First-principles data

| crystal | symmetry | case | theory | result |
|---|---|---|---|---|
| orthorhombic Ba4Zn3CdSn4 | Imm2 | - | r²SCAN+SOC | density of electronic states g(E) within roughly 0.4 eV on either side of the Fermi level 0.285 states/eV per atom |
| orthorhombic V3GaN | Cmcm | - | DFT-LDA | density of electronic states g(E) within roughly 0.4 eV on either side of the Fermi level 0.796 states/eV per atom |
| monoclinic Ti4CoNi7 | P2/m | - | PBEsol+SOC | density of electronic states g(E) within roughly 0.4 eV on either side of the Fermi level 1.341 states/eV per atom |
| trigonal LuSc5N6 | P-3m1 | - | DFT (PBEsol) | density of electronic states g(E) within roughly 0.4 eV on either side of the Fermi level 0.045 states/eV per atom; Voigt–Reuss–Hill shear modulus 162.3 GPa; Young's modulus E in the Hill approximation 386.1 GPa; c11 424.7 GPa; c12 100.3 GPa; c13 97.11 GPa |
| trigonal ordered Ge0.6875Sn0.3125 | P3m1 | - | HSE06 hybrid DFT | density of electronic states g(E) within roughly 0.4 eV on either side of the Fermi level 0.094 states/eV per atom |
| cubic AuIn2 | Fm-3m | - | WC | density of electronic states g(E) within roughly 0.4 eV on either side of the Fermi level 0.336 states/eV per atom |
| AlB2-type WB2 | - | - | TPSS | density of electronic states g(E) within roughly 0.4 eV on either side of the Fermi level 0.434 states/eV per atom |
| VMnAs | P4/nmm | - | N12 | density of electronic states g(E) within roughly 0.4 eV on either side of the Fermi level 0.771 states/eV per atom; largest on-site spin moment 0.896 μ_B |
| monoclinic Zr2TaN3 | C2/m | - | DFT (PBEsol) | density of electronic states g(E) within roughly 0.4 eV on either side of the Fermi level 0.362 states/eV per atom; max. Γ phonon freq. (computed cell) 570.5 cm⁻¹ |
| tetragonal Rh4NiPtAl6 | I4/mmm | - | r2SCAN meta-GGA | density of electronic states g(E) within roughly 0.4 eV on either side of the Fermi level 0.409 states/eV per atom; max. Γ phonon freq. (computed cell) 376.7 cm⁻¹; formation energy referenced to the P4/mmm phases of Rh2NiAl3 and Rh2PtAl3 -2.820 meV atom⁻¹ |
| tetragonal Hf3ZrGe4Sb4 | I4mm | pressurized to 1 GPa | HISS | density of electronic states g(E) within roughly 0.4 eV on either side of the Fermi level 0.259 states/eV per atom |
| trigonal HfTi4S4Se6 | P3m1 | under uniaxial strain of -3.6% in the [1-100] direction, other dimensions fixed | HISS+SOC | density of electronic states g(E) within roughly 0.4 eV on either side of the Fermi level 0.135 states/eV per atom |